Formula; Space group; System; Theory; Remark; Result
cubic Ta₆AlSn; #200; at the lattice parameters of Ta₆AlGe; r²SCAN; -; "average nearest-neighbor distance ⟨dNN⟩ 2.627 Å; average distance from the Sn site to its 12 nearest neighbors 2.895 Å"
tetragonal Y₄HfRu; #123; at the lattice parameters of Sc₄HfRu; r²SCAN; -; "average nearest-neighbor distance ⟨dNN⟩ 2.956 Å; average distance from the Y site to the atoms in its nearest-neighbour shell 3.209 Å"
tetragonal CuAl₃; #129; at the lattice parameters of AgAl₃; r²SCAN; -; "average nearest-neighbor distance ⟨dNN⟩ 2.716 Å; average distance from the Cu site to its 12 nearest neighbors 2.737 Å"
rhombohedral PdNiF₆; #148; shear strain of +0.75% between the [0001] and [112̄0] directions; HSE06; -; "average nearest-neighbor distance ⟨dNN⟩ 1.916 Å; shortest Pd–neighbor distance in the first coordination shell 1.904 Å; distance from palladium to the furthest atom in its first coordination sphere 1.906 Å"
orthorhombic SrMgGe; #62; at the lattice parameters of SrMgSi; r²SCAN; -; "average nearest-neighbor distance ⟨dNN⟩ 2.939 Å; average distance from the Ge site to its 9 nearest neighbors 3.099 Å"
orthorhombic Fe₂BiSbO₈; #71; +2.4% [100] uniaxial strain, lateral dimensions fixed; HSE06; doubtful: two programs disagree under PBEsol; "average nearest-neighbor distance ⟨dNN⟩ 2.015 Å; shortest Fe–neighbor distance in the first coordination shell 2.032 Å; distance from iron to the furthest atom in its first coordination sphere 2.053 Å"
Si5C; P3m1; +1.6% biaxial strain in the (0001) plane, other dimensions held; r²SCAN; -; "average nearest-neighbor distance ⟨dNN⟩ 2.148 Å; shortest Si–neighbor distance in the first coordination shell 1.919 Å; distance from silicon to the furthest atom in its first coordination sphere 2.353 Å"
Mg2Zn5S7; R3m; on the lattice of Mg2Cd5S7; HSE06; -; "average nearest-neighbor distance ⟨dNN⟩ 2.490 Å; average distance from the Zn site to its 4 nearest neighbors 2.504 Å"
BaSn3Te4; Cmmm; on the lattice of BaPb3Te4; r²SCAN; -; "average nearest-neighbor distance ⟨dNN⟩ 3.281 Å; average distance from the Sn site to its 6 nearest neighbors 3.302 Å"
Y4PAsBi2; P2/m; on the lattice of Sc4PAsBi2; r²SCAN; -; "average nearest-neighbor distance ⟨dNN⟩ 2.792 Å; average distance from the Y site to its 6 nearest neighbors 2.852 Å"
trigonal SrMn₂Bi₂; #164; at the lattice parameters of CaMn₂Bi₂; r²SCAN; -; "average nearest-neighbor distance ⟨dNN⟩ 2.944 Å; average distance from the Sr site to its 6 nearest neighbors 3.332 Å"
orthorhombic Zr₂RuSi₂; #71; +1% [001] uniaxial strain, lateral dimensions fixed; r²SCAN; -; "average nearest-neighbor distance ⟨dNN⟩ 2.569 Å; shortest Si–neighbor distance in the first coordination shell 2.394 Å; distance from silicon to the furthest atom in its first coordination sphere 2.416 Å"
tetragonal In₂PdNi; #123; shear strain of +2.25% between the [001] and [100] directions; r²SCAN; -; "average nearest-neighbor distance ⟨dNN⟩ 2.741 Å; shortest Ni–neighbor distance in the first coordination shell 2.741 Å; distance from nickel to the furthest atom in its first coordination sphere 2.800 Å"
TiV2SiC4; P3m1; on the lattice of TiMo2SiC4; r²SCAN; -; "average nearest-neighbor distance ⟨dNN⟩ 1.954 Å; average distance from the V site to its 4 nearest neighbors 1.983 Å"
antiperovskite tetracobalt nitride; -; +2% [111] uniaxial strain, lateral dimensions fixed; r²SCAN; -; "average nearest-neighbor distance ⟨dNN⟩ 2.015 Å; shortest Co–neighbor distance in the first coordination shell 1.865 Å; distance from cobalt to the furthest atom in its first coordination sphere 2.654 Å"
stannite-type CZTS; -; +3% [100] uniaxial strain, lateral dimensions fixed; r²SCAN; -; "average nearest-neighbor distance ⟨dNN⟩ 2.344 Å; shortest Zn–neighbor distance in the first coordination shell 2.374 Å; distance from zinc to the furthest atom in its first coordination sphere 2.374 Å"
hexagonal Au₂Cu₃In; #187; at the lattice parameters of Au₂Ag₃In; r²SCAN; -; "average nearest-neighbor distance ⟨dNN⟩ 2.672 Å; average distance from the Cu site to its 12 nearest neighbors 2.802 Å"
NbRh; P4/mmm; +2.4% shear strain between [100] and [001]; r²SCAN; -; "average nearest-neighbor distance ⟨dNN⟩ 2.763 Å; shortest Rh–neighbor distance in the first coordination shell 2.763 Å; distance from rhodium to the furthest atom in its first coordination sphere 2.850 Å"
monoclinic Ge₂TeSe₄S₂; #5; -3% [010] uniaxial strain, lateral dimensions fixed; r2SCAN+rVV10; -; "average nearest-neighbor distance ⟨dNN⟩ 2.494 Å; shortest Se–neighbor distance in the first coordination shell 2.535 Å; distance from selenium to the furthest atom in its first coordination sphere 2.757 Å"
orthorhombic MgPb₂SSe₂; #36; at the lattice parameters of MgHg₂SSe₂; r²SCAN; -; "average nearest-neighbor distance ⟨dNN⟩ 2.548 Å; average distance from the Pb site to its 4 nearest neighbors 2.891 Å"
tetragonal W₅Al; #123; at the lattice parameters of Cr₅Al; r²SCAN; -; "average nearest-neighbor distance ⟨dNN⟩ 2.571 Å; average distance from the W site to the atoms in its nearest-neighbour shell 2.695 Å"
tetragonal VZrCN; #109; at the lattice parameters of VNbCN; r²SCAN; -; "average nearest-neighbor distance ⟨dNN⟩ 2.085 Å; average distance from the Zr site to its 6 nearest neighbors 2.180 Å"
hexagonal diamond silicon; #194; (101̄0)-plane biaxial strain: +3%, cell clamped out of plane; r²SCAN; -; "average nearest-neighbor distance ⟨dNN⟩ 2.377 Å; shortest Si–neighbor distance in the first coordination shell 2.377 Å; distance from silicon to the furthest atom in its first coordination sphere 2.433 Å"
tetragonal Li₅Cu; #123; at the lattice parameters of Ag₅Cu; r²SCAN; -; "average nearest-neighbor distance ⟨dNN⟩ 2.710 Å; average distance from the Li site to its 12 nearest neighbors 2.892 Å"